Simulation summary

Q: What does r²SCAN + T-matrix and Boltzmann transport give for Si-site Sc in zinc-blende SiC (defect charge -1, concentration 1e20 cm⁻³, carrier-phonon scattering not included) (remark: this method missed its lab check on dopants that give free carriers; the defect's scattering is probably a little low; may not be converged in the phonon mesh)?
A: The lattice thermal conductivity κL at room temperature for a boundary mean free path of 20 nm is 30.5 W m-1 K-1, the lattice thermal conductivity κL at room temperature for a boundary mean free path of 100 nm is 68.0 W m-1 K-1 and the lattice thermal conductivity κL at room temperature for a boundary mean free path of 1000 nm is 120 W m-1 K-1.